DFT results

formula & case & theory & remark & result \\
\hline
4H-CSi & diffusion of Si-site B via Si vacancies, path: the lowest for long-range travel within one plane, charge 0 & DD-r2SCAN & a rival form or path lies close; the supercell may bias an open shell's anisotropy; not checked against measurements & rate of change of the diffusion barrier with equibiaxial tensile strain in the (001) plane -298 meV/%; lower limit over orientations of the slope of hopping barrier versus tensile strain, uniaxial loading along [100] -257 meV/%; maximum strain derivative of the migration barrier over orientations, uniaxial stress along [100] (tensile strain positive) -49 meV/% \\
m-HfO$_{2}$ & $\mathrm{Mn_{i}}$ migration, path: the lowest for long-range travel along one line, charge +2 & DFT-HSE06 & a change of spin could lower the barrier; the supercell may bias an open shell's anisotropy; not checked against measurements & rate of change of the diffusion barrier with equibiaxial tensile strain in the (001) plane -7 meV/%; strain derivative of the migration barrier for uniaxial stress along [100] (tensile strain positive) -36 meV/% \\